First-principles data

| Crystal | Symmetry | Case | Theory | Remark | Result | experimental value |
|---|---|---|---|---|---|---|
| face-centered cubic Ru | - | - | RPBE | - | bulk modulus B 292 GPa | Ru (P63/mmc): bulk modulus 316 GPa |
| cubic Mn3Pt | Pm-3m | - | PBEsol | not the ground state | Debye temperature (elastic) 565.2 K | - |
| trigonal C5SiSn2 | P3m1 | - | PET-MAD-S 1.6 (machine-learned potential) | - | bulk modulus B 155 GPa | - |
| WC-type MoN | P-6m2 | - | PBE+D3(BJ) | - | crystal density 9.195 g/cc; mean NN distance 2.169 Å; cell length a 2.845 Å; unit-cell parameter c 2.833 Å; shortest Mo–X distance (X any atom) 2.169 Å | a = 2.87, c = 2.81 Å (Bh); MoN (hexagonal): density 9.18 g/cm³ (theoretical density) |
| rhombohedral GaInO3 | R3c | - | HSE06@PBE | - | calculated lowest direct bandgap 3.406 eV | GaInO3 (β-Ga2O3 type, C2/m): band gap 3.3 eV (approximate) |
| hexagonal C2ReSc | P63/mmc | - | MS2 | - | D(E) averaged from about 0.2 eV below to about 0.2 eV above E_F 0.053 states/eV per atom | - |
| P2O5 | Fdd2 | - | HSE06@PBE | - | calculated lowest direct bandgap 7.847 eV | - |
| hexagonal C6Ga | P6/mmm | - | PBE | - | D(E) averaged from about 0.2 eV below to about 0.2 eV above E_F 0.273 states/eV per atom | - |
| hexagonal ordered Ta0.5Nb0.5N | P-6m2 | ε_biax = +2.4% in the (10-10) plane | PBEsol | - | mean atomic volume 10.8 Å³/atom | - |
| hexagonal MoTaTe4 | P-6m2 | - | rev-vdW-DF2 | - | D(E) averaged from about 0.2 eV below to about 0.2 eV above E_F 0.546 states/eV per atom | - |
| ordered ZrS1.25Se0.75 | - | nanosheet | PBEsol | - | ionization potential 5.92 eV | - |
| rhombohedral AlLaO6Sc2 | R3 | at 3 gigapascals | PBE | - | calculated lowest direct bandgap 4.338 eV | - |
| orthorhombic N3Ti2Zr | Immm | ε_biax = -3% in the (001) plane | r2SCAN | - | mean atomic volume 10.0 Å³/atom | - |
| GaAlO3 | R32 | -1.2% biaxial strain in the (11-20) plane | MACE-MPA-0 (machine-learned potential) | - | mean atomic volume 9.2 Å³/atom | - |
| rhombohedral S3Sb2 | R-3m | - | PBE+D3(BJ) | - | elastic stiffness coefficient c33 41.23 GPa; elastic stiffness coefficient c44 23.88 GPa | - |
| ZrMoC2 | P4/mmm | - | PBE | - | D(E) averaged from about 0.2 eV below to about 0.2 eV above E_F 0.416 states/eV per atom; Fermi-surface average of v_F 6.367 10⁵ m/s | - |